InGaAlN3 in P21, (100) surface, 4.9 Å film by revPBE+D3(BJ) -> electron affinity (EA) 3.86 eV
HfTi2Si3C6 in Cm, (010) surface, slab thickness = 14.5 Å by PBE -> electron affinity (EA) 3.67 eV
indium gallium sulfide InGaS3 in C2/m, (001) surface, slab thickness = 7.0 Å by LDA (remark: doubtful: a label or description may not fit the structure that was computed) -> electron affinity (EA) 4.42 eV
MoSTe, 2D form by PBE (remark: doubtful) -> electron affinity (EA) 4.84 eV
Ge2SSe, 2D form by PBEsol -> electron affinity (EA) 3.35 eV
B3N2As in Imm2, (100) surface, slab thickness = 7.1 Å by LDA -> electron affinity (EA) 4.48 eV
W2Se3S in Cm, 2D form, 2-layer by r²SCAN+D3(BJ) (remark: doubtful) -> electron affinity (EA) 3.77 eV
WMoS2Te2 in Cm, sheet, 2 layers by r²SCAN+rVV10 -> electron affinity (EA) 3.94 eV
LiBSe2 in P3m1, (11-20) surface, slab thickness = 8.8 Å by r²SCAN -> electron affinity (EA) 3.06 eV
AsSbSTe2 in R3m, sheet, 1 layer by PBE+D3(BJ) -> electron affinity (EA) 4.01 eV
Sn2GeSi in C2/m, (001) surface, H-terminated 22.5 Å slab by PBE+D3 -> electron affinity (EA) 4.27 eV
LiZnP, (110) film, about 14 Å thick by r²SCAN -> electron affinity (EA) 2.82 eV
Sc3Sb2AsSe3Te6, 2D form by PBE (remark: doubtful) -> electron affinity (EA) 5.05 eV
lanthanum copper oxide LaCuO2, (11-20)-oriented slab, ~8 Å thick, outermost La replaced by Y by HSEsol -> electron affinity (EA) 1.83 eV
strontium tin oxide SrSnO2 in P21/m, (010) surface, slab thickness = 6.6 Å by HSE06@PBE -> electron affinity (EA) 1.59 eV
GeSiO4 in I41md, (110) surface, slab thickness = 4.3 Å by PBE0@PBE -> electron affinity (EA) 4.65 eV